First-principles data

At the r2SCAN+rVV10 level, the band of the Hf-O stretch of O bonded to Hf and Si (mixed with the motion of the slab's own bonds; one mode per cell) at the reacting site after the step O-H* + Hf(NEtMe)4 → O-Hf(NEtMe)3* + HNEtMe on fully passivated Si(100)-2×1 with one OH on each dimer atom along one side of the row and one H on each along the other (cell area 1.2 nm²) (remark: not checked against measurements; this method's intensities are noisy on Si and Ge, and weak ones by twofold or more; the product may have lower forms) shows an infrared intensity (per cell, field normal to the surface) of 8.3 km/mol.
At the GGA-PBEsol level, the band of the antisymmetric C-H stretch of CH3 bonded to Si (18 modes per cell) on SiO2 (amorphous, surface OSiMe3: 2.1 nm⁻², surface OH: 2.1 nm⁻²) (cell area 1.5 nm²) (remark: not checked against measurements; one small patch, and a learned potential made the glass) shows an infrared intensity (per cell, field normal to the surface) of 14 km/mol.